Computed values

At the DFT-LDA level, a 2D sheet of ordered Hf0.5Zr0.25Ti0.25Te2 (space group No. 12) (2 layers) shows a calculated electronic band gap of 0.00 eV.